cubic BaF2 [Fm-3m, cubic] by revPBE+D3 (remark: of the electrons alone, at long wavelengths) -> n 1.52, double refraction 0.000; vs experiment: refractive index = 1.47 (at 800 nm)
calciotantite (CaTa4O11) by B3LYP (remark: of the electrons alone, at long wavelengths) -> n 2.11, double refraction 0.0489
LiGaO2 [Pna21, orthorhombic] by B3LYP (remark: of the electrons alone, at long wavelengths) -> n 1.73, double refraction 0.0316; vs experiment: refractive index = 1.7626 (single crystal, at 580 nm, middle principal value)
TbFeO3 [Pnma, orthorhombic] by DFT-HSE06 (remark: of the electrons alone, at long wavelengths) -> n 2.24, double refraction 0.0476
tetragonal scheelite BiVO4 by DFT-PBEsol (remark: of the electrons alone, at long wavelengths) -> n 2.68, double refraction 0.224; vs experiment: BiVO4 (phase not stated): refractive index = 2.45 (single crystal, at 670 nm, mean refractive index)
BaEr2ZnO5 [Pnma, orthorhombic], using the r2SCAN-rVV10 relaxed structure by DFT-r2SCAN (remark: of the electrons alone, at long wavelengths) -> n 2.05, double refraction 0.0189
FeBr2 [P-3m1, trigonal], geometry from r2SCAN+U with rVV10 dispersion by r2SCAN+U+rVV10 with independent particles and HSE06's gap, at 589 nm -> n 2.10, double refraction 0.115
ZnTe [F-43m] by DFT-PBE (remark: of the electrons alone, at long wavelengths) -> n 3.01, double refraction 0.000; vs experiment: refractive index = 3.06 (cubic, point group -43m, single crystal, at 589 nm)
stolzite (PbWO4) by PBE+D3 (remark: D3 may have made this false; of the electrons alone, at long wavelengths) -> n 2.20, double refraction 0.0669; vs experiment: refractive index = 2.2 (stolzite, at 589 nm, natural mineral), size of the birefringence = 0.08 (stolzite, at 589 nm)
1:2 ordered perovskite Ba3MgNb2O9 by DFT-r2SCAN (remark: of the electrons alone, at long wavelengths) -> n 2.12, double refraction 0.0333
InBr [Cmcm, orthorhombic] by r2SCAN+rVV10 (remark: of the electrons alone, at long wavelengths) -> n 2.74, double refraction 0.366
BiNbO4 [Pnna] by r2SCANh (remark: of the electrons alone, at long wavelengths) -> n 2.28, double refraction 0.0654